a-InGaZnO4 (cooling rate 3 K/ps), nearest metal to an H on metal at an O vacancy holding one H (charge +1)
functional: HSE06 ΔSCF on r²SCAN geometries
remark: not checked against measurements; a learned potential made the glass; without the cell's charged background, about 0.2 eV higher per unit of positive charge; most sites include a lasting rearrangement of the glass
mean shift in Ga 2p core-electron binding energy (ΔCEBE) across 9 sites where the atom is gallium, measured from that element's average in the defect-free film: 0.19 eV
minimum Ga 2p core-level binding-energy shift over 9 Ga sites (relative to the Ga mean in the defect-free film): -0.06 eV
Ga 2p core-level binding energy shift relative to the Ga average in the defect-free film (maximum over 9 sites where the atom is Ga): 0.46 eV